the Al_Si defect near the polar-face SiO<sub>2</sub>/4H-SiC interface (1.3 Å into the amorphous SiO2 from interface 2, the C face, (000-1), of 4H-SiC against SiO2, at a site bonded to 1 C + 3 O) was studied in HSE (remark: one site in one model; shallow levels aren't counted), where its most stable defect charge state at the valence-band edge of 4H-SiC equals 1 e and its q at E<sub>F</sub> = E<sub>CBM</sub> (4H-SiC) equals -1 e.